Computed values

amorphous-phase CaMgSi₂O₆, reaction Ca-O + H2O → Ca-OH + H-O of one molecule with one Ca-O bond, at one 2.56 Å bond picked as typical, with the attacked Ca bonded to 7 O, and the leaving O to 1 Si, 1 Mg and 2 Ca at angles of 92°, 93° and 96° to the bond, in the product by r²SCAN+rVV10 (remark: a learned potential made the glass; other bonds change too; the molecule falls apart with no barrier) → distance between the attacked Ca and the leaving O 3.73 Å, Ca–O distance (attacked atom to the molecule's O) 2.26 Å, separation between the incoming molecule's O and the transferred H 3.37 Å, distance between the leaving O and the transferred H 0.99 Å